First-principles data

| Crystal | Theory | Remark | n-type Schottky barrier [eV] | p-type Schottky barrier [eV] |
|---|---|---|---|---|
| hexagonal Pm(0001)/palmierite-type Sr3V2O8(0001) | r2SCAN+rVV10 with HSE06 band edges | this method failed a lab check: a barrier's change between two metals on one substrate; 4f levels left out | 0.55 | 4.68 |